Computed values

With DFT (LDA), we obtain for Si substituting for Ga (site 2 of 3) in a sheet of GaTe (16.7% Si) (remark: doubtful) a work function of 3.36 eV.